Computed values

VCr2Rh5 [I4/mmm] by GGA-PBEsol -> density of states N(E) averaged over approximately E_F ± 0.4 eV 1.056 states/eV per atom, spin polarization near the Fermi level 18.41 %, highest spin magnetic moment among all atomic sites 1.360 μB
trigonal LaYCu2Si2 [P-3m1] by HSE06 hybrid DFT (remark: doubtful: it includes the strain energy of another functional's geometry) -> heat of formation -0.7 eV per atom
monoclinic BaHBrCl [Pm] by rSCAN -> theoretical band-gap energy 5.5 eV
Zr5BN4 [I4/m], Ti substituting for Zr (next to 1 B and 5 N), 1 in 15 by HSE06 hybrid DFT -> substitution energy 0.5 eV
orthorhombic Zr7TaCo2Ni2 [Cmm2] by EAM (force field) -> v_t (polycrystal) 2.267 km/s, Θ_D (elastic) 291.8 K
chalcopyrite CdSnAs2 [I-42d] by GGA-PBEsol -> theoretical ε(lowest unoccupied) − ε(highest occupied) 0.028 eV
cubic Ti6In2Se [Fm-3m] by HSE06 hybrid DFT -> mass per unit volume 5.887 g/cm³, mean distance to the closest neighbouring atom 2.602 Å, lattice parameter a 8.760 Å, mean interatomic distance between indium and its 12 nearest neighbouring atoms 3.109 Å
hexagonal YScCSe [P63mc], neutral Se vacancy (V_Se), pure-element reservoirs, 32-atom supercell by DFT-LDA (remark: doubtful: it includes the strain energy of another functional's geometry) -> defect formation energy 4.0 eV